Within rev-vdW-DF2, the band of the symmetric N-H stretch of NH2 bonded to Si (2 modes per cell) at the reacting site after the step N-H* + HfCl4 → N-HfCl3* + HCl on (2×1)-reconstructed Si(100) surface with each dimer capped by one NH2 and one H and all NH2 on the same side of the row (cell covering 1.2 square nanometres) (remark: the product may have lower forms) is found to have an average length of the stretching bonds of 1.023 Å. The band of the antisymmetric C-H stretch of CH3 bonded to C (5 modes per cell) at the reacting site before the step O-H* + O-Hf(NEtMe)3* → (O)2Hf(NEtMe)2* + HNEtMe (earlier: Hf(NEtMe)4 binds at O-H and loses NEtMe as HNEtMe) on a-SiO2 (4.1 OH/nm²) (cell covering 1.5 square nanometres) was studied in r²SCAN+rVV10 (remark: one small patch, and a learned potential made the glass), where its average length of the stretching bonds equals 1.093 Å and its Cartesian spring constant between the bonded atoms along the internuclear axis equals 29.9 eV/Å². The band of the Si-Si stretch of SiH bonded to two Cl and Si (mixed with the motion of the slab's own bonds; symmetric Si-Cl stretch of Cl bonded to Si; one mode per cell) at the reacting site after the step SiH2Cl2(g) → SiHCl2* + H* (at the two atoms of one dimer (bare Si and bare Si)) on clean Si0.5Ge0.5(001)-2×1 (cell covering 2.5 square nanometres) was studied in rev-vdW-DF2 (remark: the product may have lower forms), where its average length of the stretching bonds equals 2.327 Å. Within r²SCAN+rVV10, the band of the O-H stretch of OH bonded to Hf (one mode per cell) at the reacting site after the step (O)2HfCl2* + H2O → (O)2HfCl(OH)* + HCl (earlier: HfCl4 binds at O-H and loses Cl as HCl, then the grafted group loses Cl as HCl to another O-H) on hydroxylated monoclinic HfO2(-111), with 2.3 terminal OH and 2.3 bridging OH per nm² (1.3 nm² cell) (remark: the product may have lower forms) is found to have an average length of the stretching bonds of 0.962 Å and a Cartesian spring constant between the bonded atoms along the internuclear axis of 49.6 eV/Å². The band of the N-H stretch of weakly hydrogen-bonded NH bonded to two Si (2 modes per cell) at the reacting site before the step N-H* + MoF6 → N-MoF5* + HF on β-Si3N4(0001) with 6.0 NH2 and 6.0 NH per nm² (1.5 nm² cell) was studied in rev-vdW-DF2, where its average length of the stretching bonds equals 1.032 Å. Within DFT-PBEsol, the band of the O-H stretch of weakly hydrogen-bonded OH bonded to two Al (one mode per cell) at the reacting site before the step O-HfCl3* + H2O → O-HfCl2(OH)* + HCl (earlier: HfCl4 binds at O-H and loses Cl as HCl) on hydroxylated α-Al2O3(0001) surface with 15.3 bridging OH groups per nm² (cell covering 1.4 square nanometres) is found to have an average length of the stretching bonds of 0.978 Å. The band of the symmetric Si-N stretch of NH bonded to two Si (one mode per cell) on a-Si2N2O with 1.7 NH2, 3.4 OH and 3.4 NH surface sites per nm² (cell covering 1.2 square nanometres) was studied in rev-vdW-DF2 (remark: one small patch, and a learned potential made the glass), where its average length of the stretching bonds equals 1.724 Å. Within r²SCAN+rVV10, the band of the N-H stretch of hydrogen-bonded NH bonded to three Ga (6 modes per cell) on GaN(10-10), with one F on each top Ga and one H on each top N (cell covering 1.0 square nanometres) is found to have an average length of the stretching bonds of 1.027 Å, a Cartesian spring constant between the bonded atoms along the internuclear axis of 37.9 eV/Å² and a d(H···F) of 2.17 Å. Within r²SCAN+rVV10, the band of the Ge-H stretch of GeH bonded to three Ge (2 modes per cell) at the reacting site after the step PH3(g) → PH2* + H* (at two bonded surface atoms (bare Ge and bare Ge)) on otherwise H-covered Ge(110) (1.4 nm² cell) (remark: the product may have lower forms) is found to have an average length of the stretching bonds of 1.544 Å and a Cartesian spring constant between the bonded atoms along the internuclear axis of 14.7 eV/Å². Within r²SCAN+rVV10, the band of the S-H stretch of SH2 bonded to Zn (the 3rd highest in wavenumber of 6 such; one mode per cell) on sphalerite-type ZnS(110) with a 2:1 mix of molecular and dissociated (SH + H) H2S, totaling one molecule per surface Zn (cell covering 1.2 square nanometres) is found to have an average length of the stretching bonds of 1.368 Å and a Cartesian spring constant between the bonded atoms along the internuclear axis of 20.3 eV/Å². The band of the Mo-N stretch of N bonded to two Al and Mo (one mode per cell) at the reacting site after the step MoO2Cl2 → MoO2Cl* + Cl* on bare AlN(10-10) (cell covering 0.9 square nanometres) was studied in DFT-PBEsol (remark: the product may have lower forms), where its average length of the stretching bonds equals 1.830 Å. The band of the symmetric Ru-O stretch of OH bonded to three Ru (mixed with the skeletal bend at Ru bonded to O and 9 Ru; one mode per cell) at the reacting site after the step H2O → OH* + H* (H2O dissociates at a bond to H) on clean Ru(0001) (cell covering 1.0 square nanometres) was studied in r²SCAN+rVV10 (remark: the product may have lower forms), where its average length of the stretching bonds equals 2.176 Å, its Cartesian spring constant between the bonded atoms along the internuclear axis equals 3.9 eV/Å² and its portion of the band attributable to the stated motion equals 52 %.